First-principles data

Calculations on the (104) surface of Mg3CuAu4 in P4/mmm with DFT (r2SCAN) yield a surface energy of 1.0 J/m².
Calculations on CoGa3N20O56 in C2 with r2SCAN+rVV10 yield a volume of 12 Å³ per atom.
Experiment gives MnGeO3 (orthopyroxene (enstatite type), Pbca) a density of 4.777 g/cm³ (X-ray lattice constants). Calculations on ilmenite-type MnGeO3 in R-3 with r2SCAN+U yield a density of 5.57 g/cm³ and an energy above competing phases of -11 meV/atom.
With DFT (r2SCAN), we obtain for a neutral vacancy on the Al sublattice in AlSr3As3 in Cmce (aluminum-rich environment) a defect formation energy of 3.3 eV.
With DFT (r2SCAN), we obtain for In2Co3 in R-3m an energy of formation of 0.1 eV per atom.
Calculations on Ti3GaC in Cmcm with DFT (PBEsol) yield a bulk modulus of 158 GPa.
Calculations on PtBaTeO6 in P312 with r2SCANh yield an energy of formation of -1.6 eV per atom.
With HSEsol, we obtain for HgSrS2 in C2/m a calculated least direct gap of 3.72 eV and a density of 4.90 g/cm³.
Calculations on In4Sb3As in P-43m with r2SCAN+rVV10 yield a volume of 33 Å³ per atom.
With r2SCAN, against HSE06's band edges, we obtain for a Hg-for-Bi substitution in BiY3O6 in R-3 a defect's donor level, below the conduction-band bottom of 3.07 eV, a defect's acceptor level, above the valence-band top of 0.77 eV and a defect's deepest level, from the nearer band edge of 0.77 eV.
Calculations on the (1-12) surface of Zr7N8 in P-1 with DFT (r2SCAN) yield a work function of 2.3 eV.
With r2SCAN+rVV10, we obtain for Hf2Ge (111) in I4/mcm a surface energy of 2.4 J/m².
With DFT (r2SCAN), we obtain for LiHf4N5 in I4/m an energy of formation of -1.9 eV per atom.
Calculations on Sr5Bi3 in P63/mcm with r2SCAN+rVV10 yield an elongation of the equilibrium shape of 1, a flatness of the equilibrium shape of 1.174, a share of the equilibrium shape on its main form of face of 28 %, a mean surface energy of the equilibrium shape of 0.67 J/m², a formation energy of a 5 nm particle of -0.899 eV per atom and a sphericity of the equilibrium shape of 0.96.
With r2SCAN+rVV10, we obtain for AuPb2I7 in P-1 a net moment of 0.0 μB per atom.
Calculations on HgSiN2 in Pna21 with hybrid DFT (HSE06) yield a complexity factor of the electrons in HSE06 of 1, an electron mass in HSE06, in the lightest direction of 0.28 mₑ, an electron mass in HSE06, in the heaviest direction of 0.41 mₑ, a least vertical distance from the electrons' band to the next, near its edge, in HSE06 of 2.2 eV, an assured complexity factor of the electrons in HSE06 of 1 and an assured density-of-states mass of the electrons in HSE06 of 0.32 mₑ.